Computed values

r2SCAN+rVV10 predicts that a gain peak (mostly the bend of OH bonded to Si and Zr) in the infrared difference spectrum (after less before, reacting groups only, field normal to the surface, 20 cm-1 line width) of the step O-SiMe3* + ZrCl4 → O-ZrCl3* + SiMe3Cl (earlier: SiMe3(NMe2) binds at O-H and loses NMe2 as HNMe2) on α-cristobalite SiO2(101) with a single-silanol density of 4.9 nm⁻² (cell covering 1.6 square nanometres) (remark: not checked against measurements; the product may have lower forms) has an integrated absorption intensity A gained per cell, as for one IR line of equal height of 140 km/mol.
r2SCAN+rVV10 predicts that a gain peak (mostly the scissor of PH2 bonded to Ge) in the infrared difference spectrum (after less before, reacting groups only, field normal to the surface, 20 cm-1 line width) of the step PH3(g) → PH2* + H* (at the two atoms of one dimer (bare Ge and bare Ge)) on clean Si(001)-2×1 (2.4 nm² cell) (remark: not checked against measurements; the product may have lower forms) has an integrated absorption intensity A gained per cell, as for one IR line of equal height of 1.0 km/mol.